CsRbK$_{4}$Te$_{2}$H$_{2}$ (I4/mmm), -3% uniaxial strain along [110]; PBEsol (remark: without LO-TO splitting); ω$_{max}$(Γ) 850 cm^-1
AlZrZn$_{2}$ (P4/mmm); HSE06; D(E) averaged from about 0.2 eV below to about 0.2 eV above E$_{F}$ 0.413 states/eV per atom; average v$_{F}$ 6.254 10⁵ m/s
YScIn$_{2}$N$_{4}$ (Cm); vdW-DF2; orientationally averaged effective hole mass (harmonic average) 0.584 m_e
SrMnSn (P4/nmm); rev-vdW-DF2; maximum local spin moment 3.701 μB
Sr$_{3}$ZnIn$_{2}$ (P4/mmm); PBEsol; average volume per atom 31 Å^3/atom
ordered In$_{0.25}$Al$_{0.75}$Se (P6$_{3}$mc); DD-RSH-CAM; calculated lowest direct bandgap 2.714 eV
CsOsF6 (R-3), +3% uniaxial strain along [1-100]; r2SCAN0; maximum local spin moment 2.396 μB
Al$_{4}$NP$_{3}$ (Amm2); LDA; formation energy from the elements -0.7 eV atom⁻¹
RuNiSi$_{2}$ (Cm); PBEsol; minimum optical phonon frequency ω$_{min}$ at the Γ point (imaginary modes negative) 159.4 cm^-1; electron-phonon coupling parameter 0.349; electron mean free path at room temperature 6.117 nm
ZrTi$_{3}$O$_{2}$S$_{2}$ (P3m1), on the lattice of ZrTi3C2S2; HSE12s; calculated band gap 0.0 eV
VCuAl$_{2}$ (P4/mmm); r2SCAN+SOC; average volume per atom 13 Å^3/atom
In$_{2}$Al$_{2}$NP$_{3}$ (Amm2); rSCAN (remark: doubtful: it includes the strain energy of another functional's geometry); formation energy from the elements -0.5 eV atom⁻¹
BaSr$_{3}$SSe$_{3}$ (Pmmm); r2SCAN+D3(BJ)-ATM; average volume per atom 31 Å^3/atom
MnFe$_{2}$Ga (Fm$\bar{3}$m), on the lattice of MnFe2Si; PBEsol+SOC; calculated band gap 0.0 eV
W$_{2}$Al (I4/mcm); HSE12s; minimum optical phonon frequency ω$_{min}$ at the Γ point (imaginary modes negative) 100.8 cm^-1
BaSeI (Immm); PBEsol (remark: doubtful); orientationally averaged effective hole mass (harmonic average) 1.876 m_e